Simulation summary

## ZrPtPdMg (space group F-43m)
PBEsol results
incompressibility: 150 GPa

## monoclinic SnPt2S2Se4 (space group C2, No. 5)
mTASK results
directional harmonic mean hole mass ⟨1/m_h*⟩⁻¹: 0.766 m0